Simulation summary

Mg_Al point defect close to the interface of amorphous Al2O3 on amorphous InGaZnO4, distance to interface 2 = 0.5 Å, in a-Al2O3, O coordination number 4 by HISS (remark: one site in one model; a metastable level in HSE06; involves a charge at which the stack's own anions bond to each other; not converged with the cell's size; the same calculation in HSE06 missed its lab check) => Fermi level above the amorphous InGaZnO4 VBM at which charge states +1 and 0 have equal formation energy 1.81 eV
oxygen vacancy with incorporated nitrogen near the interface between amorphous SiO2 and the amorphous InGaZnO4 beneath it, in the amorphous InGaZnO4, 1.2 Å away from interface 2 by hybrid DFT (HSE06) (remark: one site in one model; one charge is only metastable; the defect moves or rebonds away from this site; includes a wider rearrangement of the stack; an unsure charge correction; its depth differs with its charge; this method missed its lab check) => Fermi level above the amorphous InGaZnO4 VBM at which charge states +4 and +3 have equal formation energy 5.01 eV
complex of a Ga vacancy and added H near the a-HfO2/a-InGaZnO4 heterointerface, in the amorphous InGaZnO4, 1.0 Å away from interface 1 by TASK (remark: one site in one model; a metastable level in HSE06; the glass itself may hold the carrier; includes a wider rearrangement of the stack; an unsure charge correction; a broken-symmetry spin state; the same calculation in HSE06 missed its lab check) => Fermi level above the amorphous InGaZnO4 VBM at which charge states +4 and +3 have equal formation energy 0.22 eV